* ordered RuGe0.75Sn0.25 (R3), +0.8% biaxial strain in the (0001) plane: DFT (PBEsol) (remark: doubtful: the gap is so narrow that the bands may be crossed or inverted) calculated energy gap 0.0 eV